Computed values

formula; case; theory; remark; log₁₀ of the uptake selectivity ratio, oxidized W over SiO2, at 150 °C; log₁₀ of the uptake selectivity ratio, oxidized W over SiO2, at 250 °C; log₁₀ of the uptake selectivity ratio, oxidized W over SiO2, at 350 °C
amorphous WO3 with 4.1 OH per nm² (a model of tungsten's native oxide) versus amorphous SiO2 with 4.1 OH per nm²; initial uptake of HfI4 with no inhibitor, precursor at 10 Pa; transition-state theory on r²SCAN+rVV10 (no better than guessing on published processes); "this method missed its lab check on sticking probabilities; first steps on ideal surfaces, not a film's selectivity; one patch of a glass that a learned potential made; the reference surface relaxed to a lower form; the slab has a lower form; this approach missed its lab check on selectivity"; 0.0; -0.1; -0.4